Calculations on the initial uptake of MoO2Cl2 after the inhibitor butanethiol (100 Pa; a layer with a one-molecule gap in each cell wherever it stays) on bare TiC(100) against amorphous HfO2 terminated by 6.7 OH per nm² (precursor supplied at 10 Pa) with transition-state theory on optB88-vdW//r2SCAN+rVV10 (no better than guessing on published processes) (remark: r2SCAN+rVV10 missed its lab check on sticking probabilities; first steps on ideal surfaces, not a film's selectivity; one patch of a glass that a learned potential made; this approach missed its lab check on selectivity) yield a log₁₀(r(TiC(100))/r(HfO2)), T = 250 °C of 0.1.